compound, space group, system, functional, remark, result
"free-standing Hf₀.₅Zr₀.₅O₂ slab (parent phase: monoclinic P21/c, orientation: (1̄01), cation layers: 8)", -, "Hf/Zr in alternate layers, double-sided adsorption, 3 HCl per side, cell area 35 Å²", PBEsol on r2SCAN+rVV10 geometries, not checked against measurements, "surface energy per unit area (mean of both faces, relative to the crystal and free HCl at 0 K) -0.32 J m-2; E_rel w.r.t. monoclinic P21/c bulk and HCl(g) at 0 K -86.1 meV per cation; ΔE_ads per HCl vs. the bare slab (exothermic if negative) -1.252 eV"
gas-phase reaction Y(NMe2)3 → YH(NMe2)2 + MeN=CH2, -, -, r2SCAN-D4//PBE0-D3(BJ), not checked against measurements, "heat of reaction at 298 K (ΔH, negative if exothermic) 191.9 kJ/mol"
a-InGaO (In:Ga = 3:1), -, "In atom (bonded to 5 O; to 6 O without the defect; 2.42 Å from the defect) at an O vacancy (charge 0; the missing O was bonded to 4 In; nearest metals In at 1.8 Å, In at 2.2 Å, In at 2.3 Å, In at 2.4 Å and Ga at 3.6 Å)", DFT (r2SCAN), not checked against measurements; a learned potential made the glass; with the core hole its sign may differ, initial-state chemical shift of the In 1s binding energy from its mean in the defect-free film 0.34 eV; change in the atom's initial-state In 1s binding energy on introducing the defect 0.30 eV
interstitial O in amorphous In-Ga oxide (In:Ga = 1:1), -, "at a site where it rests at charge 0 as a peroxide ion, with O bonded to Ga at 1.97 Å, In at 2.23 Å, In at 2.53 Å, and O bonded to Ga at 1.85 Å, In at 2.34 Å, Fermi level at the conduction band minimum, against ½O2", DD-PBE0, "a learned potential made the glass; not checked against measurements, and a related check on crystals missed; one site in one model", charged-state formation energy (q = 0) 1.08 eV; charged-state formation energy (q = -2) -1.85 eV
a regular Si-N bond near the interface of nitrided SiO2 on Si(001), -, "1.5 Å into the amorphous SiO2 from interface 1, total charge 0, reaction: Si-N + H2 → Si-H + H-N", HISS, one path at one site in one model; may include a change elsewhere in the stack; the reactants have a lower arrangement; not checked against measurements, activation barrier in the forward direction 2.15 eV; EFS − EIS 0.00 eV
"InGaZnO₄ (amorphous, quench rate = 3 K/ps)", -, "O atom (neighbours Zn at 1.95 Å (which has 4 O), Zn at 1.96 Å (4 O), In at 2.07 Å (4 O); 2.32 Å from the defect) at an O vacancy (charge +1; the missing O was bonded to 1 In, 1 Ga and 2 Zn; nearest metals Ga at 1.8 Å, Zn at 1.9 Å, In at 2.5 Å, Zn at 2.8 Å and Ga at 3.6 Å)", HSE06 on r2SCAN geometries, a learned potential made the glass; it may ionize in a larger cell; this form is never the stable one in HSE06, s-orbital spin population in the atom's PAW sphere 0.009 electrons; p spin population ρp inside the atom's PAW sphere 0.062 electrons
"NiCl₂ on δ-Ni₂Si(100), Ni-terminated, in the b < a < c axis setting", -, -, rev-vdW-DF2, this method missed its lab check, energy of adsorption (negative = exothermic) -3.88 eV; formation energy w.r.t. Ni(s) + HCl(g) + H₂(g) -2.46 eV
polar orthorhombic (Pca21) Hf0.25Zr0.75O2 with uncompensated vacancies on 6.25% of the O sites, -, "stress-free, one quasi-random Zr24Hf8O60 cell", hybrid DFT (HSE06), not checked against measurements, unit-cell parameter a 5.253 Å; b lattice parameter 5.053 Å; c lattice parameter 5.053 Å
amorphous 1:1:4 indium-gallium-zinc oxide, -, "In atom (bonded to 6 O; to 5 O without the defect; 2.79 Å from the defect) at interstitial H (charge -1; as a hydroxyl; nearest metals Zn at 2.3 Å, In at 2.6 Å, Ga at 2.7 Å, In at 2.8 Å and Ga at 2.8 Å)", HSE06 on r2SCAN geometries, "such values missed their lab check, which had only other elements; a learned potential made the glass; it may ionize in a larger cell; metals trap two of the electrons, and in HSE06 such forms are almost never as stable as charge +1", C_Q(¹¹⁵In) -309 MHz
SiH₃Br on Si-terminated C54-TiSi₂(111), -, -, RPBE//rev-vdW-DF2, "the same calculation in rev-vdW-DF2 missed its lab check; a pose with a barely broken bond is lower; some starts fell apart, so it may be short-lived", "energy of adsorption (negative = exothermic) 0.15 eV; formation energy E_f with respect to gaseous SiH₄, HBr and H₂ -0.53 eV"
zirconium, P6₃/mmc, "O trapped at a vacancy, oxygen with 5 Zr in its first coordination shell", r2SCAN+rVV10 on rescaled r2SCAN geometries, not checked against measurements; a site further from the vacancy may bind it more, "binding energy of interstitial oxygen to the vacancy excluding ZPE (positive for attraction) -0.03 eV; Eb(O–vacancy) for interstitial O (positive = bound, incl. r²SCAN ZPE) -0.02 eV"
a 5-layer stack of WS2 in AbA BcB AbA BcB CbC stacking, -, "sites lettered from the bottom, anions in capitals", DFT (LDA), not checked against measurements, van der Waals gap between the facing atomic planes of layers 1 and 2 from the bottom 2.936 Å; van der Waals gap between the facing atomic planes of layers 2 and 3 from the bottom 2.942 Å; van der Waals gap between the facing atomic planes of layers 3 and 4 from the bottom 2.942 Å; van der Waals gap between the facing atomic planes of layers 4 and 5 from the bottom 2.948 Å
adsorbate-free β-Si₃N₄(0001), -, "reaction Hf(NEtMe)4 → Hf(NEtMe)3* + NEtMe* (dissociative adsorption), 1.50 nm² supercell", transition-state theory on r2SCAN+rVV10, this method missed its lab check on barriers, "log10 k (s⁻¹) for barrier crossing from the adsorbed state, 100 °C -1.9; log10 k (s⁻¹) for barrier crossing from the adsorbed state, 200 °C 1.2; log10 k (s⁻¹) for barrier crossing from the adsorbed state, 300 °C 3.3; log10 k (s⁻¹) for barrier crossing from the adsorbed state, 400 °C 4.7"
CH₃N(CH₃)CCH(ads) on NiAl(110) with Al/Ni termination, -, -, optB88-vdW//rev-vdW-DF2, the same calculation in rev-vdW-DF2 missed its lab check on binding energies, "ΔG of adsorption at 200 °C and a pressure of 10 Pa, harmonic adsorbate model -1.02 eV; ΔG of adsorption at 300 °C and a pressure of 10 Pa, harmonic adsorbate model -0.73 eV; ΔG of adsorption at 400 °C and a pressure of 10 Pa, harmonic adsorbate model -0.45 eV"
LuNi₄B (lutetium nickel boride), P6/mmm, r²SCAN geometry, DFT (PBEsol), -, "(ρ₀λ)_a, constant mean free path 22.1 ×10⁻¹⁶ Ω m²; ρ₀λ product along c (constant mean free path approximation) 9.03 ×10⁻¹⁶ Ω m²; ρλ product (constant mean free path, from the direction-averaged conductivity) 14.9 ×10⁻¹⁶ Ω m²"
amorphous 4:2:3 indium-gallium-zinc oxide, -, O vacancy holding two H (charge +2), DFT (r2SCAN), "not checked against measurements; a learned potential made the glass; without the cell's charged background, about 0.2 eV higher per unit of positive charge; with the core hole its sign may differ", "average over 6 defect sites of the mean initial-state O 1s core-level binding-energy shift of non-hydroxyl O atoms within 4 Å of the defect, relative to the same atoms without the defect 0.21 eV; minimum over 6 defect sites of the mean initial-state O 1s core-level binding-energy shift of non-hydroxyl O atoms within 4 Å of the defect, relative to the same atoms without the defect 0.10 eV; initial-state O 1s ⟨EB(with defect) − EB(without defect)⟩ over the same non-OH O atoms within 4 Å of the defect (maximum of 6 sites) 0.32 eV"
bare Mo(110) surface, -, "HfCl4 adsorbed on a full inhibitor layer of trimethoxy(propyl)silane (bound by Si(nPr)(OMe)3 → SiC5H13O2* + CH2O* + ½ H2; 2.0 per nm²), less one molecule per cell,, 10 Pa gas pressure, 1.54 nm² cell", transition-state theory on rev-vdW-DF2//r2SCAN+rVV10, not checked against measurements; it binds more strongly between the inhibitors; with estimated vibrations, "log10 of the equilibrium fractional coverage by the intact molecule at 250 °C, ignoring reactions 0.0"
gas-phase dissociation Ta(NMe2)4⁺ → Ta(NMe2)3⁺ + NMe2, -, -, ωB97M-V//ωB97X-D3(BJ), not checked against measurements, ΔE_diss(0 K) 4.19 eV
gaseous BH(OiPr)⁻, -, "singlet, anion of: hydrido(isopropoxo)boron", ωB97X-D3(BJ), -, B–H distance (center to ligand) 1.253 Å; r(B-O) 1.405 Å; H-B-O bond angle 104 deg
"dried a-SiO₂ with strained, exposed Si atoms and 1.4 free OH groups per nm²", -, "C atom (in C3H8N; bonded to 3 H and N) of reacted Zr(NEtMe)4 (split into C9H24N3Zr (on O and Si) and C3H8N (on Si)), coverage = 0.69/nm2", HSE06 ΔSCF on r2SCAN+rVV10 geometries, "its lab check passed, but had no case like this; one small patch, and a learned potential made the glass; the surface is metastable, as it has a lower form; other products may be lower", "C 1s binding energy (referenced to the vacuum level of the adsorbate-free surface, calibrated to one measured line) 290.40 eV"
reaction Zn(N(CH3)2)(C2H5)* → Zn(N(CH3)2)* + C2H5* on W(110), -, -, harmonic transition-state theory on r2SCAN+rVV10//rev-vdW-DF2, the same calculation in rev-vdW-DF2 missed its lab check on barriers, "log10 of the forward rate constant in s⁻¹ at 200 °C 8.3; log10 of the forward rate constant in s⁻¹ at 300 °C 8.8; log10 of the forward rate constant in s⁻¹ at 400 °C 9.2; log10 of the reverse rate constant in s⁻¹ at 300 °C, per site at unit coverages 2.4; log10 of the reaction probability per incident gas molecule at 300 °C 0.0"
isolated system of one neutral neon atom and one neutral mercury atom, -, "lowest-energy electronic solution found, vs. two non-interacting atoms", scalar-relativistic r2SCAN, not checked against measurements, V(r = 0.6 Å) 682.5 eV; V(r = 0.7 Å) 401.8 eV; V(r = 0.8 Å) 246.8 eV; V(r = 0.9 Å) 156.4 eV; V(r = 1 Å) 101.6 eV; V(r = 1.1 Å) 66.70 eV
Br⁺ fragment ion production via e⁻ + SiHClBr → SiHCl + Br⁺ + 2e⁻ in the gas phase, -, -, ωB97M-V//ωB97X-D3(BJ), not checked against measurements, reaction threshold energy from thermochemistry at 0 K 14.18 eV
"zinc-blende SiC (3C, F-43m) with 3.7% N substitution on the C sublattice (1.8×10²¹ dopants/cm³)", -, "periodic dopants in charge state q = 0, undoped lattice parameters from r2SCAN, w/o SOC", DFT (r2SCAN), not checked against measurements, "Fermi velocity relative to that of the undoped band, corrected for supercell zone folding 0.99; band-unfolding weight on the Fermi surface 96 %; relative N weight in the band's Fermi-surface states 2.8 %; projection of the pristine host band onto the atom the dopant replaces, at the Fermi surface 1.1 %"
6-layer stack of InSe in AbbA BccB AbbA BccB AbbA BccB stacking, -, "stacking order: bottom → top, anions: uppercase", DFT (LDA), not checked against measurements, "lattice parameter fixed to that of the isolated monolayer 3.951 Å; Δφ (electrostatic potential in vacuum, above minus below) -11.8 mV; out-of-plane dipole moment per unit area P_2D (positive upward) -0.104 pC/m"
Σ83 (735)[11-2] symmetric tilt grain boundary in fcc Ag, -, -, r2SCAN + Landauer transport, this method missed its lab check, areal resistance 0.219 fΩ m²; average electron reflection coefficient 16.2 %; ballistic Landauer conductance per unit area 0.7368 ×10¹⁵ S/m²
4H-SiC, P63mc, "O on C's site next to a vacancy of Si, 4H polytype, charge 0, spin 1, on the hexagonal site of C and the quasi-cubic site of Si, about Cs symmetry, nucleus: Si with 4 C at 1.84 to 1.90 Å, 1.84 Å from the atom with the most spin, mean of 2 alike", PBEsol on HSE06 geometries, -, net spin within the atom's Voronoi cell 0.020 electrons
elemental silicon, -, "H at an interstitial site complexed with C at an interstitial site, charge 0, spin 1/2, about C1 symmetry, nucleus: Si with 4 Si at 2.33 to 2.36 Å, 3.69 Å from the atom with the most spin", hybrid DFT (HSE06), -, net spin within the atom's Voronoi cell 0.030 electrons; s-orbital spin population in the atom's PAW sphere 0.003 electrons; p contribution to the site's PAW-sphere spin magnetisation 0.008 electrons; d-orbital spin population in the atom's PAW sphere 0.001 electrons
zinc-blende boron monophosphide, F4̄3m, Na at an interstitial site, DFT (r2SCAN), -, QTAIM charge of the Na atom with the defect in the +1 charge state 0.75 e
initially unpassivated copper (111) surface with nitrogen adsorbed to an areal density of 9.1 atoms/nm², -, 0.66 nm² supercell, r2SCAN+rVV10, "a rebuilt layer, which a real surface needn't reach; from a provisional projection", "average ICOHP per intact Cu–Cu back bond before the surface is modified, for a lifted surface Cu that goes on to bind 2 added N -0.92 eV; post-modification mean ICOHP of intact back-bonds to Cu, for lifted surface Cu bonded to 2 added N -0.51 eV"
"wurtzite ZnO alloyed with Mg at 25% of cation sites, with Mg filling contiguous (0001) planes in turn", -, "σ = 0, Zn₃₆Mg₁₂O₄₈ supercell, monodomain", DFT (r2SCAN), not checked against measurements, "e33 1.37 C/m²; e31 -0.61 C/m²; e15 -0.47 C/m²; e31,f -1.33 C/m²"
interstitial O in amorphous In-Ga-Zn-O with an In:Ga:Zn atomic ratio of 1:3:2, -, "EF = E_CBM, μ_O = ½E(O₂), peroxide site, bond lengths at q = 0: O(1)–Ga 1.92 Å, O(1)–Zn 2.12 Å, O(2)–Ga 1.89 Å, O(2)–Zn 2.00 Å", DFT (r2SCAN), "a learned potential made the glass; not checked against measurements, and a related check on crystals missed; one site in one model", charged-state formation energy (q = 0) 0.78 eV; charged-state formation energy (q = -2) -1.04 eV